Computed values

| Compound | Case | Theory | Remark | Thermochemical onset at 0 K [eV] |
|---|---|---|---|---|
| gas-phase dissociative ionization e⁻ + CoCp(NCMe) → Co(NCMe)⁺ + Cp + 2 e⁻ | NCMe: acetonitrile | B2GP-PLYP-D3(BJ)//ωB97X-D3(BJ) | not checked against measurements; a ground state's spin is unsure; spin-contaminated | 8.73 |